DFT results

C4H6N2Se3 (P21/c, #14), lattice fixed to that of C4H6N2S3; LDA; electron effective mass m*: 1.84 m₀
Pb4SnS3Se2 (I4/mmm), +2% uniaxial strain along [110], other dimensions held; AM05; computed electronic band gap: 0.24 eV
AlMg2Si2 (Immm, #71), ε_[010] = +1.6%, uniaxial; r2SCAN; DOS near EF (about ±0.2 eV): 0.325 states/eV per atom; elastic strain energy: 2.602 meV per atom; uniaxial stress (+ tensile, − compressive): 2.456 GPa
In3Se2S (Immm); MS-B86bl (remark: doubtful: it includes the strain energy of another functional's geometry); ΔHf: -0.33 eV per atom
Ge4Hf3Sb4Sc (Pmm2, #25); PET-OMat-S (machine-learned potential); energy relative to the I4mm ordering: 1.312 meV per atom
CuHg7 (Fmmm, #69); HSE12s; computed electronic band gap: 0.00 eV
Co7Rh (P-6m2, #187), +2.4% (11-20) biaxial strain; HSE06; DOS near EF (about ±0.2 eV): 0.318 states/eV per atom; electron spin polarization in an energy window around EF: -38.93 %; maximum site-projected spin moment: 2.144 μ_B
Al4Cu3Pt (P4/mmm, #123); EAM (force field) (remark: doubtful: it relaxed to a cell whose proportions differ from the given one's by over 8%; without LO-TO splitting); highest phonon wavenumber at q = 0 (without LO–TO splitting): 305 1/cm
Au3CuIr4Ni2Pt6 (P1, #1), pressure: 6 GPa; r2SCAN; cell volume per atom: 14.3 Å³/atom
BaSnO3 (barium metastannate) (R-3m, #166); LDA; ΔHf: -2.52 eV per atom
Cu3Mg (Pm-3m, #221); SevenNet-0 (machine-learned potential); incompressibility: 96 GPa
FePd2Rh (P4/mmm, #123), uud spin arrangement; SCAN+rVV10; net spin moment: 0.41 Bohr magnetons per atom